Simulation summary

1. InMo$_{3}$Te$_{3}$ (space group P6$_{3}$/m), In-site Pb (PbIn), 1-in-4 replacement: r2SCAN+rVV10 calculated E$_{LUMO}$ − E$_{HOMO}$ 0.000 eV
2. Hf3ZrC4 (space group Pmmm), neutral C vacancy (site 1 of 3), 32-atom cell: DFT (r2SCAN) DOS within ~0.4 eV of E$_{F}$ 0.173 states/eV per atom